compound & symmetry & system & method & substitution energy E$_{sub}$ [eV] \\
\hline
ThCoSb & F$\bar{4}$3m, no. 216 & Pt substituting for Co, 1 in 8 & r2SCAN+rVV10 & -1.07 \\